r2SCAN+D3(BJ) run on SnTiBr6 (space group C2/m, monoclinic), on the lattice of SnZrBr6 finished: computed band gap = 0.96 eV
r2SCAN run on LiMnAsO (space group Pmma, orthorhombic) finished: volume = 14.2 Å³ per atom
r2SCAN run on Au7Cu2 (space group C2/m, monoclinic) finished: density = 17.04 g/cm³, mean distance to the nearest neighbour = 2.753 Å, lattice constant a = 12.25 Å, lattice constant b = 4.030 Å, lattice constant c = 6.279 Å, β of the conventional cell = 108.7 °
HSEsol run on Ba2CoB2O6 (space group R-3m, rhombohedral), +2.4% biaxial strain in the (0001) plane finished: magnetic moment = 0.27 μB per atom